Simulation summary

We ran r²SCAN ΔSCF on r²SCAN+rVV10 geometries on a surface Co atom (bonded to 9 Co, and to Cl and Mo of the adsorbate; 0.1 Å above the adsorbate-free surface's top heavy atom; one of 2 alike) beside the adsorbed product of the step MoCl3* → MoCl2* + Cl* (earlier: MoCl5 dissociates at its bond to Cl, then the fragment gives Cl to the face) on bare Co(0001) (coverage 1.19 per nm²) (remark: its lab check passed, but had no case like this; its calibration, in a metal, may not carry over; the product may have lower forms; about the mean of a spin-split line) and found that its EB(Co 2p3/2) (EF = 0, calibrated to one experimental line) is 778.32 eV.